Computed values

r2SCAN+rVV10 predicts that the Ti-terminated CaTiO₃(010)/Ta(110) interface has an interfacial separation of 1.19 Å. r2SCAN+rVV10 with HSE06 band edges gives a vertical SnO/MoSeTe heterostructure of monolayers a conduction band offset ΔE_c (positive if lower in MoSeTe) of 1.25 eV. r2SCAN+rVV10 predicts that the tetragonal zirconia-type HfO₂(001)/In(101) interface (remark: this method failed a lab check: a work of adhesion's change between two substrates) has an interfacial work of separation of 0.430 J/m², an interfacial work of adhesion (bounded above by 2γ of the metal) of 0.425 J/m² and a contact angle θ of 100 degrees. r2SCAN+rVV10 predicts that MgO(100) on a BaAgP(10-10) substrate has an interfacial work of separation of 0.419 J/m², a minimum interfacial distance of 2.45 Å and an interface dipole (ID) of -0.489 eV.